First-principles data

Within DFT-r2SCAN, ordered Sr0.0625Ca0.9375 (space group P4/mmm) is found to have an average partial charge on strontium by Bader partitioning of 0.87 e and an average partial charge on calcium by Bader partitioning of -0.05 e.
Within DFT-r2SCAN, ZrTi2Cu2Zn2 (space group C2/m) is found to have a main component V_zz of the EFG tensor at Zn of -3.34 ×10²¹ V/m², an asymmetry parameter of the electric field gradient at Zn of 0.22, a magnitude of the Zn quadrupole coupling constant of 9.87 MHz and a Zn NQR frequency ν_NQR (highest line) of 2.93 MHz.
YbCuGe (space group P63/mmc) was studied in DFT-r2SCAN, where its number of electrons in occupied 4s states per Ge atom equals 1.3, its occupied Ge 4s band centre relative to E_F equals -8.61 eV, its number of electrons in occupied 4p states per Ge atom equals 3.3 and its occupied Ge 4p band centre relative to E_F equals -2.31 eV.
Within DFT-r2SCAN, ZrCo5B2 (space group Immm) is found to have a reflectance (λ = 450 nm) of 58 %, a reflectance (λ = 550 nm) of 58 %, a reflectance (λ = 633 nm) of 58 % and a reflectance (λ = 650 nm) of 58 %.